DFT results

SnGeSi₃ [No. 160]; r²SCAN; unit-cell parameter a 4.039 Å; unit-cell edge length c 49.61 Å; theoretical density 3.917 g/cc; average nearest-neighbour interatomic distance 2.417 Å
zinc-blende ZnSe [F-43m]; r²SCAN; unit-cell parameter a 5.665 Å; theoretical density 5.274 g/cc; average nearest-neighbour interatomic distance 2.453 Å; Zn–neighbour distance averaged over the 4 closest atoms 2.453 Å; vs observed: a = 5.66 Å (cF8), density = 5.26 g/cm³ (theoretical density)
SrZn₃ [No. 166]; r²SCAN; unit-cell parameter a 4.335 Å; unit-cell edge length c 16.62 Å; theoretical density 5.225 g/cc; average nearest-neighbour interatomic distance 2.719 Å
Hf₃TiSe₅Te₃ [No. 156]; r2SCAN+rVV10; unit-cell parameter a 3.773 Å; unit-cell edge length c 25.69 Å; theoretical density 7.134 g/cc; average nearest-neighbour interatomic distance 2.710 Å; shortest Hf nearest-neighbour distance 2.672 Å; largest Hf–ligand distance in the first coordination shell 2.850 Å
Zn₃Cd₂In₂S₈ [No. 22], biaxial ε∥ = -2.4%, (001) plane; HSE; unit-cell parameter a 10.76 Å; cell parameter along the b axis 10.92 Å; unit-cell edge length c 11.71 Å; theoretical density 4.377 g/cc; average nearest-neighbour interatomic distance 2.365 Å; shortest Zn nearest-neighbour distance 2.299 Å
Ca₈Pd₃Au [No. 89]; r²SCAN (remark: doubtful: the k-mesh, or the interpolation on it, may be too coarse); unit-cell parameter a 7.141 Å; unit-cell edge length c 6.606 Å
LaMnFeSi₂ [No. 119]; r²SCAN; unit-cell parameter a 4.114 Å; unit-cell edge length c 10.60 Å; theoretical density 5.662 g/cc; average nearest-neighbour interatomic distance 2.620 Å
Ta₄NiIr₇ [No. 12], biaxial ε∥ = +1%, (001) plane; r²SCAN; unit-cell parameter a 7.949 Å; cell parameter along the b axis 7.686 Å; unit-cell edge length c 6.266 Å; theoretical density 19.46 g/cc; average nearest-neighbour interatomic distance 2.699 Å; shortest Ni nearest-neighbour distance 2.695 Å